Simulation summary

Q: What does PBEsol on HSE06 geometries give for Ti on Hf's site next to interstitial H in HfSiO4 (I41/amd) (charge 0, spin 1/2, about C1 symmetry, nucleus: Si with 4 O at 1.60 to 1.69 Å, 3.86 Å from the atom with the most spin) (remark: the isotropic part lacks core polarization)?
A: The isotropic part of the ²⁹Si hyperfine tensor is -2.75 MHz and the axial spin-dipolar term b of the ²⁹Si A-tensor (A∥ = a_iso + 2b) is -0.37 MHz.

Task: estimate the DD-PBE0 on HSE06 geometries result for Ag_i in beta-Si3N4 (charge 0, spin 1/2, about C3h symmetry, nucleus: Si with 4 N at 1.72 to 1.77 Å, 2.71 Å from the atom with the most spin, mean of 3 alike) (remark: the isotropic part lacks core polarization).
Answer: isotropic part of the ²⁹Si hyperfine tensor 3.85 MHz and axial spin-dipolar term b of the ²⁹Si A-tensor (A∥ = a_iso + 2b) -1.00 MHz

Task: estimate the r²SCAN on HSE06 geometries result for the Cl_C–F_i center in 4H-SiC (4H polytype, charge +1, spin 1/2, on the hexagonal site of C, about C1 symmetry, nucleus: Si with 4 C at 1.87 to 1.91 Å, 3.13 Å from the atom with the most spin) (remark: the isotropic part lacks core polarization).
Answer: isotropic part of the ²⁹Si hyperfine tensor -30.1 MHz and axial spin-dipolar term b of the ²⁹Si A-tensor (A∥ = a_iso + 2b) -2.11 MHz

Q: What does DD-PBE0 on HSE06 geometries give for the Al_Si–Sn_Si center in alpha-quartz SiO2 (charge 0, spin 1/2, about C1 symmetry, nucleus: Si with 4 O at 1.61 to 1.62 Å, 3.68 Å from the atom with the most spin) (remark: HSE06, which gave the structure, may spread the hole too far; the isotropic part lacks core polarization)?
A: The isotropic part of the ²⁹Si hyperfine tensor is 4.35 MHz and the axial spin-dipolar term b of the ²⁹Si A-tensor (A∥ = a_iso + 2b) is -0.51 MHz.

Q: What does HSE give for Fe on Si's site in zinc-blende SiGe (F-43m) (an ordered alloy, charge -1, spin 5/2, about Td symmetry, nucleus: Si with 4 Ge at 2.39 to 2.40 Å, 3.93 Å from the atom with the most spin, mean of 12 alike) (remark: the ground state is unsure; the isotropic part lacks core polarization)?
A: The isotropic part of the ²⁹Si hyperfine tensor is -4.13 MHz and the axial spin-dipolar term b of the ²⁹Si A-tensor (A∥ = a_iso + 2b) is -0.72 MHz.

Q: What does PBEsol on HSE06 geometries give for the Sn_Si–Cu_i center in Si (charge 0, spin 1/2, about C2v symmetry, nucleus: Si with 4 Si at 2.36 to 2.39 Å and 1 Cu at 2.44 Å, 2.44 Å from the atom with the most spin, mean of 2 alike) (remark: probably depends on the cell's size; the isotropic part lacks core polarization)?
A: The isotropic part of the ²⁹Si hyperfine tensor is -24.3 MHz and the axial spin-dipolar term b of the ²⁹Si A-tensor (A∥ = a_iso + 2b) is 0.09 MHz.

Q: What does DD-PBE0 on HSE06 geometries give for the Si_C–V_C center in cubic C (Fd-3m, #227) (charge +1, spin 1/2, about C2h symmetry, nucleus: Si with 6 C at 1.98 to 2.00 Å, part of the defect, 1.98 Å from the atom with the most spin) (remark: the isotropic part lacks core polarization)?
A: The isotropic part of the ²⁹Si hyperfine tensor is 86.3 MHz and the axial spin-dipolar term b of the ²⁹Si A-tensor (A∥ = a_iso + 2b) is 1.87 MHz.

Q: What does DD-PBE0 on HSE06 geometries give for the Y_Zr–H_i center in tetragonal ZrSiO4 (I4_1/amd, #141) (charge -1, spin 1/2, about C1 symmetry, nucleus: Si with 4 O at 1.59 to 1.68 Å, 3.9 Å from the atom with the most spin) (remark: this charge is never the stable one; the isotropic part lacks core polarization)?
A: The isotropic part of the ²⁹Si hyperfine tensor is -6.61 MHz and the axial spin-dipolar term b of the ²⁹Si A-tensor (A∥ = a_iso + 2b) is -0.54 MHz.